PBE0@PBE run on AlIn2GaN4 in Cm, #8, [010]–[100] shear strain: +2.25% finished: calculated Eg = 2.30 eV
DFT-PBE run on PbTiO3 (lead(II) titanate) in I4/mcm, #140 finished: mass density = 8.054 g/cc, mean distance to the closest neighbouring atom = 2.132 Å, a = 5.606 Å, c-axis length = 7.953 Å, minimum pair distance r_min around Pb sites = 2.714 Å; vs expt.: PbTiO3 (P4mm): density = 7.9 g/cm³ (single crystal)
WC run on PdNiIn3 in P3m1, #156 finished: N(E) within ~0.2 eV of EF = 0.307 states/eV per atom
rev-vdW-DF2 run on TiPtSe4 in P21/m, #11, at the lattice parameters of SnPtSe4 finished: mean distance to the closest neighbouring atom = 2.554 Å, Ti-site bond length averaged over the 6 nearest neighbours = 2.617 Å
PW91 run on FeSi-type OsSi in P213 finished: compression modulus = 203 GPa
DFT-PBE run on Si2N2O (disilicon dinitride oxide) in Cmc21, #36, uniaxially strained by +2.4% along [100] finished: directionally averaged hole effective mass (harmonic mean) = 1.964 m0
DFT-PBEsol run on MoWO5 in Amm2 finished: formation energy = -2.09 eV per atom
optB88-vdW run on MgZn3S2Se2 in P3m1, #156, uniaxially strained by +1% along [1-100] finished: calculated lowest direct bandgap = 1.754 eV
DFT-PBEsol run on Si2GeO6 in C222, #21, uniaxially strained by -1% along [100] finished: atomic volume = 14.6 Å^3/atom
optB88-vdW run on WZrSe4 in P-6m2 finished: lowest optical phonon frequency at Γ (imaginary shown as negative) = 18.19 cm⁻¹
MACE-MPA-0 (machine-learned potential) run on MoNiSi2 in P4/mmm finished: lowest optical phonon frequency at Γ (imaginary shown as negative) = 86.09 cm⁻¹
SevenNet-0 (machine-learned potential) run on Ni3B (trinickel boride) in R-3c, #167 finished: C44 = 44.84 GPa